First-principles data

r2SCAN+U predicts that Na₄BaCu₃F₁₂ (space group No. 204) has an energy above hull of 31 meV/atom and a density of 4.17 g/cm³.

r²SCAN gives MoCr₂Ir₅ (space group No. 42) a net moment of 0.0 μB/atom.